Calculated properties

* fifth transition state in the aqueous cleavage of the In-P bond of In(OH)2(H2O)-PH2 (a cluster model of InP) by acetic acid, 3 further explicit waters, etchant at 1 mol/L, a path on which the metal first binds the new group; at this point: In-P breaks: B3LYP-D4/C-PCM In-P bond distance (bond to the leaving group) 3.770 Å, modulus of the imaginary frequency ωi 42 cm⁻¹